Computed values

| Crystal | Space group | Case | Theory | Result |
|---|---|---|---|---|
| Ni2SiO4 | Fd-3m | gap: HSE06, wavelength: 589, thickness: 500 | r²SCAN+U with independent particles and HSE06's gap | α at λ = 589 nm 0.00 per μm; maximum theoretical power conversion efficiency (PCE) of a solar absorber layer 500 nm thick 0.0 %; ε$_{∞}$ (IPA) 3.59; Abbe number V$_{d}$ 44.4 |
| FeIn(BO3)2 | R-3 | gap: HSE06, wavelength: 589, thickness: 500 | r²SCAN+U with independent particles and HSE06's gap | α at λ = 589 nm 0.00 per μm; maximum theoretical power conversion efficiency (PCE) of a solar absorber layer 500 nm thick 0.3 %; ε$_{∞}$ (IPA) 3.63; Abbe number V$_{d}$ 25.4 |
| Mo$_{2}$MgO$_{4}$ | Fd$\bar{3}$m | gap: HSE06, wavelength: 589, thickness: 500 | r²SCAN+U with independent particles and HSE06's gap | α at λ = 589 nm 0.00 per μm; maximum theoretical power conversion efficiency (PCE) of a solar absorber layer 500 nm thick 5.0 %; ε$_{∞}$ (IPA) 4.86 |